DFT results

| crystal | space group | system | functional | remark | result |
|---|---|---|---|---|---|
| free pair of neutral barium and lead atoms | - | lowest-lying state found, central collision (b = 0), energy in the centre-of-mass frame | scalar-relativistic ωB97M-V | not checked against measurements | distance of closest approach (at 300 eV) 1.062 Å; distance of closest approach (at 1000 eV) 0.794 Å; distance of closest approach (at 3000 eV) 0.582 Å |
| oxygen vacancy near the a-HfO2/a-InGaZnO4 interface | - | 0.7 Å into the amorphous HfO2 from interface 2, total charge +2, reaction: H in the O vacancy + H on a nearby anion → the vacancy + H2 | r²SCAN + harmonic transition-state theory | one path at one site in one model; the reactants have a lower arrangement; only H's modes are counted; no tunnelling; not checked against measurements | kinetic isotope effect on the forward rate, hydrogen over deuterium (at 125 °C) 2.5; kinetic isotope effect on the forward rate, hydrogen over deuterium (at 400 °C) 1.9 |
| bixbyite indium oxide | Ia-3 | N_O–F_O complex, minimum-energy configuration at every charge state | HSE06 | the supercell may bias an open shell's anisotropy; a charge isn't stable at this strain; not checked against measurements | change in formation energy at -2% biaxial strain in the (001) plane in the most favourable orientation (charge +1, Fermi level at the valence band top) 79 meV; change in formation energy at +2% biaxial strain in the (001) plane in the most favourable orientation (charge +1, Fermi level at the valence band top) -131 meV; change in formation energy at -1% strain under uniaxial stress along [110] in the most favourable orientation (charge +1, Fermi level at the valence band top) 0 meV |
| an isolated pair of neutral Kr and Sr atoms | - | lowest electronic state found, relative to the separate atoms | scalar-relativistic LDA | not checked against measurements | interaction energy (1.3 Å apart) 67.00 eV; interaction energy (1.4 Å apart) 47.36 eV; interaction energy (1.5 Å apart) 33.64 eV; interaction energy (1.6 Å apart) 23.97 eV; interaction energy (1.8 Å apart) 12.13 eV; interaction energy (2 Å apart) 6.049 eV |
| amorphous SiO2 surface bearing 4.1 OH groups per nm² | - | reaction O-H* + (O)2SiCl2* → (O)3SiCl* + HCl (later ligand exchange; following O-H* + SiCl4 → O-SiCl3* + HCl and then O-H* + O-SiCl3* → (O)2SiCl2* + HCl; the grafted Si is bonded to two O of the surface), 1.45 nm² surface cell | r²SCAN+rVV10 | one patch of a glass that a learned potential made | Bader charge of the reacting O atom at the transition state -1.56 e; Bader charge of the reacting H atom at the transition state 0.61 e; Bader charge of the reacting Si atom at the transition state 3.21 e; Bader charge of the reacting Cl atom at the transition state -0.66 e |
| gaseous InO | - | name: indium monoxide | ωB97M-V without VV10//ωB97X-D3(BJ) | - | dipole moment 2.94 D |
| the gas-phase dissociative electron attachment e⁻ + CFBrI → CBrI⁻ + F | - | - | PBE0-D3(BJ)//ωB97X-D3(BJ) | not checked against measurements | thermochemical threshold energy at 0 K 2.23 eV |
| pristine (100) surface of TiN | - | reaction RuO4 → RuO3* + O* at a full inhibitor layer of butylamine (bound by BuNH2 → C4H10N* + ½ H2; 5.6 per nm²), 1.78 nm² supercell | rev-vdW-DF2//r²SCAN+rVV10 | not checked against measurements; its electronic state is in doubt; other bonds change too; the inhibitors move aside, over an unknown barrier | reaction energy (from the separated reactants to the adsorbed products) -4.52 eV |
| amorphous In-Ga-Zn oxide (In:Ga:Zn = 2:3:1) | - | O atom (bonded to 1 In, 1 Ga and 1 Zn at 1.80 to 2.15 Å), defect-free, quenched sample 1 | r²SCAN with semicore states | such values missed their lab check; a learned potential made the glass | quadrupole coupling C_Q of ¹⁷O 3.81 MHz |
| O vacancy in the near-interface region of amorphous HfO2 on a single WS2 layer | - | depth 6.1 Å in a-HfO2 from interface 1, 3-fold Hf-coordinated site, E_F = E_V(1L-WS2), O2 molecule as reference | HISS | one site in one model; includes a wider rearrangement of the stack; not converged with the cell's size; a lower structure may be missing; not checked against measurements | formation energy (charge +2) 0.89 eV |
| orthorhombic antipolar ZrO2 (space group No. 61, Pbca) containing titanium on 37.5% of its cation sites | - | fully relaxed, single Zr20Ti12O64 SQS | r2SCAN | not checked against measurements | calculated band gap (counting any defect levels) 2.9 eV |
| F_O in low-density a-InGaZnO4 (5.53 g/cm³) | - | on O site, pre-defect bond distances to Zn/In/In = 1.96/2.05/2.07 Å | HSE06 (relaxed in HSE06) | a learned potential made the glass; not checked against measurements; one site in one model | reaction energy of filling the O vacancy (negative if favourable) (from ½F2, charge 0 when empty and +1 when filled, Fermi level at the conduction band minimum) -4.16 eV; reaction energy of filling the O vacancy (negative if favourable) (from ½F2, charge +2 when empty and +1 when filled, Fermi level at the conduction band minimum) -5.18 eV |
| gas-phase reaction HfCpCl3 + cyclo[OSiH2OSiH2] → Hf(OSiH2OSiH2Cl)CpCl2 | - | second reactant: a molecular model of a siloxane ring of two Si; surface modeled: silica | transition-state theory with Eckart tunneling on ωB97M-V//ωB97X-D3(BJ) | not checked against measurements; overstated, as the saddle lies below the reactants | log10 of the reaction probability per collision (100 °C, high-pressure limit) -1.0; log10 of the reaction probability per collision (200 °C, high-pressure limit) -2.1; log10 of the reaction probability per collision (300 °C, high-pressure limit) -2.8; log10 of the reaction probability per collision (400 °C, high-pressure limit) -3.3 |
| amorphous In-Ga-Zn oxide (In:Ga:Zn = 2:1:1) | - | In atom (neighbours O at 2.13, 2.20, 2.22, 2.33 and 2.34 Å; H at 1.75 Å; nearest metal Zn at 3.03 Å; 1.75 Å from the defect) at interstitial H (charge -1; as H on metal; nearest metals In at 1.8 Å, Ga at 2.6 Å, Zn at 2.7 Å, Zn at 2.7 Å and In at 2.7 Å) | LAK on r²SCAN geometries | such values missed their lab check, which had only other elements; a learned potential made the glass; usually not the lowest form at this charge; includes a lasting rearrangement of the glass | quadrupole coupling C_Q of ¹¹⁵In -396 MHz; field-gradient asymmetry η 0.57 |
| clean Al(111) surface after uptake of 3.6 H atoms/nm² | - | reaction 1/2 H2(g) → H(surface), 0.83 nm² surface cell | rev-vdW-DF2//r²SCAN+rVV10 | r2SCAN+rVV10 missed its lab check | mean reaction energy (from zero up to this coverage) 0.25 eV; mean reaction energy (from 1.2 per nm² up to this coverage) 0.26 eV |
| Ru(0001), with a quarter layer of O in hcp hollows (2×2) | - | C atom (bonded to O and 3 C) of intact adsorbed tBuOH, coverage 0.99 per nm² | RPBE ΔSCF on r²SCAN+rVV10 geometries | not checked against measurements; the hole is probably overscreened in this small cell | core-level C 1s binding-energy shift (relative to C bonded to O and 3 C in gaseous tBuOH, after adding the adsorbate-free surface's work function) -0.49 eV |